Within DD-PBE0 on HSE06 geometries, Ge on La's site next to Ge on La's site in hexagonal La2O3 (P-3m1) (charge +1, spin 1/2, about C1 symmetry, nucleus: La with 7 O at 2.34 to 2.76 Å, 3.44 Å from the atom with the most spin, mean of 2 alike) (remark: this charge is never the stable one; the isotropic part lacks core polarization) is found to have a ¹³⁹La Fermi contact hyperfine coupling of 17.3 MHz and a b(¹³⁹La) (A∥ = a_iso + 2b) of 1.99 MHz.